First-principles data

At the rev-vdW-DF2//r2SCAN+rVV10 level, the reaction [C2H3O2]* + HfCl4 → Cl* + [C2H3O2]HfCl3* at a full inhibitor layer of acetic acid (bound by AcOH + OH* → C2H3O2* + H2O; 3.9 per nm²), less one molecule per cell, on amorphous Ta2O5 with 4.7 OH per nm² (1.27 nm² cell) (remark: not checked against measurements; in the adsorbed product the ligand only bridges to the surface; one patch of a glass that a learned potential made; the slab has a lower form) shows an energy of the adsorbed products relative to the separated reactants of -1.71 eV.
According to r2SCAN, interstitial Ru in CaF2 in Fm-3m has a Ru–F nearest-neighbour bond length for charge +4 of 2.04 Å, a Ru–F nearest-neighbour bond length for charge +3 of 2.05 Å, a Ru–F nearest-neighbour bond length for charge +2 of 2.11 Å, a Ru–F nearest-neighbour bond length for charge +1 of 2.36 Å, a Ru–F nearest-neighbour bond length for charge 0 of 2.40 Å and a Ru–F nearest-neighbour bond length for charge -2 of 2.15 Å.
According to HSE06, P on In's site next to a vacancy of In in zinc-blende InP in F-43m (in its lowest form at each charge) has a lowest diagonal component of the elastic dipole tensor in its principal axes, for charge state -1 and a Fermi level at the valence band edge (positive if it swells the crystal) of -18.1 eV, a P_2 (principal elastic dipole components ordered P_1 ≤ P_2 ≤ P_3, positive = expansive), q = -1, E_F = E_VBM of -17.3 eV and a highest elastic dipole principal value for the defect with charge -1, Fermi level at the top of the valence band (expansion positive) of -13.1 eV.
At the rev-vdW-DF2 level, Mo(NH)(OH)Cl* → Mo(OH)Cl* + NH* on the Mo/N-terminated β-Mo2N(001) surface (remark: this method missed its lab check; a much lower path may exist) shows an E_a from the adsorbed reactant of 1.24 eV.
At the optB88-vdW//rev-vdW-DF2 level, the reaction Ni(CH2CHCH2)(Cp)* → Ni(Cp)* + CH2CHCH2* on Al/Ni-terminated NiAl(110) precovered with 12.8 Al per nm² (0.94 nm² cell) (remark: the same calculation in rev-vdW-DF2 missed its lab check on clean surfaces' barriers; DFT didn't follow the whole path; it binds differently on the clean surface; the clean surface's value is doubtful) shows a coverage-induced shift of the transition-state energy from its clean-surface value, both relative to the gas phase of -1.03 eV.
According to CCSD(T)//ωB97X-D3(BJ), the gas-phase dissociative electron attachment e⁻ + BCl(NEt2) → BCl⁻ + NEt2 (remark: not checked against measurements) has an E_th (thermochemical, 0 K) of 3.67 eV.
At the HISS level, O-site vacancy in 1:5 In:Ga amorphous oxide (cation atomic ratio) (180-atom sample no. 1, Fermi level at the conduction band minimum, against ½O2) (remark: a learned potential made the glass; not checked against measurements) shows a combined formation (lowest) and long-range migration energy, E_f + E_b, in the +2 charge state of 5.60 eV.
According to rev-vdW-DF2 with HSE06 band edges, Mo_{Ga} in wurtzite GaN in P6_3mc, #186 (with the pure elements as reservoirs) (remark: not checked against measurements) has a formation energy with the Fermi level at midgap of 2.18 eV and an energetically most favorable charge state, Fermi level halfway between VBM and CBM of 1 e.
At the r2SCAN+rVV10 level, the reaction 1/2 N2(g) → N(surface) on clean Al(111) surface after uptake of 4.8 N atoms/nm² (0.83 nm² cell) (remark: this method missed its lab check; a rebuilt layer, which a real surface needn't reach) shows a mean ΔE_rxn from zero up to this coverage of -1.74 eV and a mean energy change of the reaction on going from 3.6 nm⁻² to this coverage of -1.84 eV.
According to r2SCAN, Pca2₁ Hf0.5Zr0.5O2 with 3.12% Mg on cation sites, compensated by vacancies on 1.56% of O sites (clamped to the polar phase's (001) plane at +2% biaxial strain, in its own lowest orientation, one quasi-random Zr16Hf15MgO63 cell) (remark: not checked against measurements) has an energy difference from the polar Pca2_1 film, E − E_film(Pca2_1) of -14.3 meV per formula unit.
At the transition-state theory on r2SCAN+rVV10 with PBEsol's prefactor level, a single Mo adatom on one layer of pseudomorphic Ru on Rh(111) (remark: not checked against measurements; the program warned about an electronic state; the slab's magnetism may be an artefact; the added element's arrangement is assumed) shows a rate constant k_hop(25 °C) per path, easiest direction of 9500 s⁻¹, a rate constant k_hop(100 °C) per path, easiest direction of 470000 s⁻¹, a rate constant k_hop(250 °C) per path, easiest direction of 4.1e+07 s⁻¹ and a rate constant k_hop(400 °C) per path, easiest direction of 4.8e+08 s⁻¹.
At the r2SCAN ΔSCF on r2SCAN+rVV10 geometries level, an Al atom (in C3H9AlNO; bonded to O and N, and to 3 N of the surface) of the adsorbed product of the step N-AlMe(OiPr)* + NH3 → N-Al(NH2)(OiPr)* + CH4 (earlier: AlMe2(OiPr) monomer binds at N-H and loses Me as CH4) on β-Si3N4(0001) with 6.0 NH2 and 6.0 NH per nm² (coverage 0.67 per nm²) (remark: its lab check passed, but had no case like this; its calibration, in a metal, may not carry over; the product may have lower forms) shows an Al 2p3/2 binding energy (referenced to the vacuum level of the adsorbate-free surface, calibrated to one measured line) of 77.48 eV.
According to RPBE, the fcc Rh(111) / 1 atomic plane of rock-salt TiN(001) / fcc Rh(111) junction (listed from the bottom up, matched at 16:11:16 surface cells, strained by up to 1.6%, each crystal's close-packed rows turned from the last one's by 4° then 4°, the two leads twinned) (remark: the same calculation in r2SCAN missed its lab check; an idealized interface) has an adhesion energy per unit area at the upper Rh/TiN interface of 1.59 J m⁻².
At the r2SCAN level, an In atom (bonded to 4 O at 2.01 to 2.15 Å) in amorphous In-Ga-Zn-O (In:Ga:Zn = 10:1:1) (defect-free, quenched sample 3) (remark: such values missed their lab check, which had only other elements; a learned potential made the glass; the sign means little, as η is near 1) shows a ¹¹⁵In quadrupolar coupling constant C_Q of 294 MHz and a quadrupole asymmetry parameter η of 0.98.
At the HSE06-D3(BJ)//r2SCAN+rVV10 level, the reaction Ga* + 3 F* + Hhfac(g) → GaF2(hfac)(g) + HF(g) at the added Ga atom (originally bonded to 6 F) on GaF3(01-12) with one added GaF3 unit (2.01 nm² cell) (remark: r2SCAN+rVV10 missed its lab check on which materials etch) shows an overall reaction energy per atom removed of 1.67 eV.
At the PBEsol level, Si-substituted perovskite CaTiO3 (1 Si on Ti sites per 8 formula units) (stress-free, space group P-1, pseudocubic axes a ≤ b ≤ c) (remark: not checked against measurements) shows an a-axis length of 3.772 Å, a cell length b of 3.779 Å, a c of 3.782 Å, a unit-cell volume per formula unit (V/Z) of 53.90 Å^3, an average bond angle at the anions bridging octahedra of 155.5 deg and a largest absolute difference between a cell angle and 90° of 0.8 deg.
At the RPBE on rescaled PBEsol geometries level, the [011]-oriented step edge on the aluminum-terminated (100) face of Ru-Al compound RuAl in Pm-3m, #221 (unreconstructed, one layer high, from the vicinal (6 -1 1) surface with terraces 12.6 Å wide, lowest-energy edge termination in PBEsol at midway chemical potentials, whose least coordinated atom is Al with 6 neighbours, stoichiometric) (remark: the same calculation in r2SCAN+rVV10 missed its lab check) shows a step formation energy E_step per unit cell along the step of 1141 meV and an E_step per unit length of 267.1 meV/Å.
According to optB88-vdW//rev-vdW-DF2, CCCHCHCHCHCHO(ads) → CHCHCHCHCHCC(ads) + O(ads) on the Cu(111) surface (remark: not checked against measurements) has a surface reaction energy ΔE, each adsorbate in its own cell of 0.81 eV.
At the HSE06 (relaxed in HSE06) level, N_O in amorphous In-Ga-Zn-O (In:Ga:Zn = 5:1:6) (at an O site originally bonded to In at 2.14 Å, In at 2.20 Å, In at 2.21 Å, Fermi level at the conduction band minimum, against ½N2 and ½O2) (remark: a learned potential made the glass; not checked against measurements, and a related check on crystals missed; one site in one model) shows a charged-state formation energy (q = +1) of 4.84 eV, a charged-state formation energy (q = 0) of 4.90 eV and a charged-state formation energy (q = -1) of 4.33 eV.
At the B2GP-PLYP-D3(BJ)//ωB97X-D3(BJ) level, the gas-phase dissociation Co(CO)(NO)(SMe2) → Co(NO)(SMe2) + CO (remark: not checked against measurements) shows a bond dissociation energy (BDE) at 0 K of 1.64 eV.
At the r2SCAN+rVV10//rev-vdW-DF2 level, the surface reaction NH2* → NH* + H* on the Si-terminated MnP-type RhSi(011) surface (axes b < a < c) (remark: the same calculation in rev-vdW-DF2 missed its lab check) shows an E_a from the adsorbed reactant of 1.96 eV.
According to DD-r2SCAN, interstitial H next to interstitial H in wurtzite BeO in P63mc (in its lowest form at each charge) (remark: not checked against measurements) has a lowest principal elastic dipole moment at charge 0 (positive sign: defect expands the lattice) of 9.7 eV, a median of the three elastic dipole tensor eigenvalues for the defect with charge 0 (positive when the crystal tends to expand) of 9.7 eV and a P_1 in the 0 charge state (elastic dipole principal values ordered P_1 ≥ P_2 ≥ P_3, positive for dilatation of the crystal) of 10.1 eV.
At the LAK on r2SCAN geometries level, the F-43m InP host with carbon incorporated at 1.56% of the phosphorus lattice positions (3.1×10²⁰ cm⁻³) (periodic array of neutral dopants, at the undoped r2SCAN+rVV10 lattice, no spin-orbit coupling) (remark: not checked against measurements) shows a computed forbidden energy gap of the dopant-free host of 1.606 eV.
At the transition-state theory on r2SCAN-D4//PBE0-D3(BJ) level, the gas-phase reaction SnCp2 + H2O → SnCp(OH) + CpH (remark: not checked against measurements; the barrier from the reactants' complex may be much higher) shows a log10(k_obs/s⁻¹) under pseudo-first-order conditions, 100 Pa co-reactant, 200 °C of -0.1, a log10(k_obs/s⁻¹) under pseudo-first-order conditions, 100 Pa co-reactant, 300 °C of 0.4 and a log10(k_obs/s⁻¹) under pseudo-first-order conditions, 100 Pa co-reactant, 400 °C of 0.8.
According to HSE06, Ni substitutional at the Se site of freestanding single-layer 2H-MoSe2 (remark: may be a broken-symmetry spin state; such sites, shapes and spins missed their lab check) has a net magnetic moment from spin at q = 0 of 0.0 Bohr magnetons.
At the r2SCAN level, a Ga atom (bonded to 4 O; 3.50 Å from the defect) at an O vacancy holding one H (charge -1; as H on metal; the missing O was bonded to 1 Ga and 2 Zn; nearest metals Zn at 1.8 Å, Zn at 2.5 Å, Ga at 2.7 Å, Zn at 3.4 Å and Ga at 3.8 Å) in amorphous InGaZnO4 with a low mass density of 5.53 g cm⁻³ (remark: not checked against measurements; a learned potential made the glass; metals trap two of the electrons, and in HSE06 such forms are almost never as stable as charge +1; without the cell's charged background, about 0.2 eV higher per unit of positive charge; with the core hole its sign may differ) shows a Ga 1s binding energy shift in the initial-state approximation, relative to the Ga mean in the pristine film of 0.01 eV and an initial-state Ga 1s core-level binding energy shift relative to the same atom in the defect-free structure of 0.07 eV.
At the r2SCAN+rVV10 level, W5 on S-deficient monolayer MoS2 (freestanding, one S vacancy per 16 top S sites) (lowest form found, unreacted with the surface) (remark: this method missed its lab check; each separated part has a vacancy of its own; rests on an intact structure that is metastable against reacting with the surface) shows an energy per atom to break the cluster up completely into isolated adatoms on the surface of 0.78 eV, an energy to remove one atom from the cluster as an isolated adatom of 1.60 eV and a fragmentation energy into adsorbed clusters of 3 and 2 atoms of 2.45 eV.
According to CCSD(T)//ωB97X-D3(BJ), the gas-phase dissociation dmae → (CH3)2NCH2CH2 + O (parent molecule: 2-dimethylaminoethoxyl radical) (remark: not checked against measurements) has a bond dissociation energy (BDE) at 0 K of 3.90 eV.
At the r2SCAN-D4//ωB97X-D3(BJ) level, the gas-phase dissociative ionization e⁻ + RuCp(allyl)(CO) → RuCp(CO)⁺ + allyl + 2 e⁻ (remark: not checked against measurements) shows an E_th (thermochemical, 0 K) of 10.03 eV.
According to rev-vdW-DF2, CO on Co/Si-terminated CoSi(100) has a ΔE_ZPE,ads of 0.08 eV, a q_ads (Bader) of -0.24 e, a ΔΦ upon adsorption (1 adsorbate per 1.17 nm²) of 0.23 eV and a harmonic ν_max of the adsorbate of 1983 1/cm.
At the B3LYP-D4/C-PCM level, the transition state in the aqueous cleavage of the Si-H bond of Si(BH3⁻)(SiH3)(OH)-H (a cluster model of silicon with boron) by HF2⁻ (3 further explicit waters, etchant at 1 mol/L, direct path with no adduct; at this point: Si-F forms, Si-H breaks and H transfer) (remark: continuum solvation is poor at so high a charge) shows a r(Si–H_leaving) of 1.881 Å, a magnitude of the imaginary wavenumber of 373 1/cm, an interatomic distance r(Si-F) for the developing bond of 1.821 Å and an angle between the forming bond and the leaving-group bond of 166 deg.
According to HSE06, a vacancy of Ge next to interstitial F in diamond-cubic Ge in Fd-3m (at the measured lattice, charge -2, spin 1/2, about C1 symmetry, nucleus: Ge with 3 Ge at 2.47 to 2.54 Å and 1 F at 2.75 Å, 3.24 Å from the atom with the most spin) (remark: probably depends on the cell's size; sensitive to the k-mesh; the isotropic part lacks core polarization) has a smallest-magnitude principal value of the ⁷³Ge hyperfine tensor of -180 MHz, an intermediate-magnitude principal value of the ⁷³Ge hyperfine tensor of -183 MHz and a principal ⁷³Ge HFCC of greatest magnitude of -197 MHz.